DFT results

We ran r2SCAN+D4 on CH$_{5}$NO$_{2}$ (space group Pc, monoclinic) (at 2 gigapascals) and found that its mean atomic volume is 7.7 A^3/atom. When C$_{18}$H$_{4}$Cl$_{4}$As$_{4}$S$_{4}$ (space group P$\bar{1}$, triclinic) (at 1 gigapascals) is calculated with LDA, the mean atomic volume is 13.8 A^3/atom. We ran MACE-MPA-0 (machine-learned potential) on Nb2Co3Ag2 (space group R3m) and found that its mean atomic volume is 15.3 A^3/atom. We ran PET-MAD-S 1.6 (machine-learned potential) on Zr$_{2}$PdSi$_{2}$ (space group Immm, orthorhombic) (+1% uniaxial deformation along [010]) and found that its mean atomic volume is 17.0 A^3/atom. When Pb$_{3}$Hg$_{2}$Te$_{5}$ (space group R$\bar{3}$m, rhombohedral) is calculated with PBEsol, the mean atomic volume is 30.6 A^3/atom. When ZrSn$_{3}$Se$_{6}$Te$_{2}$ (space group P3m1, trigonal) is calculated with rev-vdW-DF2, the mean atomic volume is 27.5 A^3/atom. When TiCoPtAl (space group Pmma) (-0.75% uniaxial strain along [010]) is calculated with PBEsol, the mean atomic volume is 13.5 A^3/atom. We ran HSE06 on Tl$_{3}$WO$_{3}$F$_{3}$ (space group R3, rhombohedral) and found that its mean atomic volume is 19.5 A^3/atom.